Simulation summary

Task: estimate the r2SCAN+rVV10 result for HfCl<sub>4</sub> on 1L h-BN, free-standing (molecular adsorption, coverage 0.74 nm⁻²).
Answer: net Bader charge on the adsorbate 0.00 e and vacuum level shift on adsorption 0.05 eV

Task: estimate the rev-vdW-DF2 result for Ni(tmeda)Cl2 adsorbed on Al/Ni-terminated NiAl(110) precovered with 12.2 Al per nm² (1.64 nm² cell, tmeda: tetramethylethylenediamine) (remark: an adsorbed state may be short-lived; it may split as it lands).
Answer: net Bader charge on the adsorbate -0.85 e, work function change on adsorption -1.40 eV and highest harmonic wavenumber of the adsorbate 3059 cm-1

Q: What does r2SCAN+rVV10 give for HfCp(NMe2)3 adsorbed on bare CoSi2(111), ending in a Si-Co-Si trilayer (molecular adsorption, coverage 0.91 nm⁻²)?
A: The net Bader charge on the adsorbate is -0.72 e and the work function change on adsorption is -2.13 eV.

Task: estimate the r2SCAN+rVV10 result for SiH3(NEt2) adsorbed on α-cristobalite SiO2(101) with 4.9 single silanols per nm² (molecular adsorption, coverage 0.61 nm⁻²).
Answer: net Bader charge on the adsorbate 0.09 e and vacuum level shift on adsorption -0.38 eV

Q: What does r2SCAN+rVV10 give for SiH<sub>3</sub>(NiPr<sub>2</sub>)* on hexagonal La<sub>2</sub>O<sub>3</sub>(0001) hydroxylated to 10.0 OH per nm² (molecular adsorption, coverage 0.83 nm⁻²) (remark: one of several forms of this termination; the surface is metastable, as it has a lower form)?
A: The net Bader charge on the adsorbate is 0.03 e and the vacuum level shift on adsorption is 0.49 eV.

Task: estimate the r2SCAN+rVV10 result for H<sub>2</sub> on an amorphous Al<sub>2</sub>O<sub>3</sub> film surface with [OH] = 7.2 nm⁻² (molecular adsorption, coverage 0.90 nm⁻²) (remark: one small patch, and a learned potential made the glass; the surface is metastable, as it has a lower form).
Answer: net Bader charge on the adsorbate -0.01 e and vacuum level shift on adsorption -0.03 eV

Q: What does r2SCAN+rVV10 give for tBuSH adsorbed on bare Cu(111) (molecular adsorption, coverage 1.14 nm⁻²)?
A: The net Bader charge on the adsorbate is 0.06 e and the work function change on adsorption is -1.37 eV.

Q: What does r2SCAN+rVV10 give for ZnEt2 adsorbed on hydroxylated wurtzite ZnO(10-10), with 3.0 terminal OH, 3.0 bridging OH and 3.0 H2O per nm² (molecular adsorption, coverage 0.75 nm⁻²)?
A: The net Bader charge on the adsorbate is -0.01 e and the vacuum level shift on adsorption is 0.17 eV.

Q: What does rev-vdW-DF2 give for AlH(Me-amd) adsorbed on Co(0001) (Me-amd: N,N'-dimethylacetamidinate)?
A: The net Bader charge on the adsorbate is 0.74 e, the work function change on adsorption (one adsorbate per 0.85 nm²) is -1.81 eV and the highest harmonic wavenumber of the adsorbate is 3050 cm-1.

Q: What does rev-vdW-DF2 give for CH<sub>2</sub> on CH<sub>3</sub>-precovered Ir(111) (7.8 CH<sub>3</sub>/nm²) (lateral cell area: 1.03 nm²) (remark: the layer rearranges into a higher form than its reference, and a lower one may exist; an adsorbed state may be short-lived)?
A: The net Bader charge on the adsorbate is -0.24 e, the work function change on adsorption is -0.15 eV and the highest harmonic wavenumber of the adsorbate is 2974 cm-1.

Q: What does rev-vdW-DF2 give for BCl<sub>2</sub> adsorbed on the Mo(110) surface (remark: some starts fell apart, so it may be short-lived)?
A: The net Bader charge on the adsorbate is -0.86 e, the work function change on adsorption (one adsorbate per 1.12 nm²) is -0.10 eV and the highest harmonic wavenumber of the adsorbate is 632 cm-1.

Task: estimate the rev-vdW-DF2 result for Ti(CH3CH(CH3)O)(CH3C(CH3)O) adsorbed on Si/Ti-terminated Ti5Si3(0001) (remark: the program warned about an electronic state).
Answer: net Bader charge on the adsorbate -0.48 e, work function change on adsorption (one adsorbate per 1.44 nm²) -1.05 eV and highest harmonic wavenumber of the adsorbate 3036 cm-1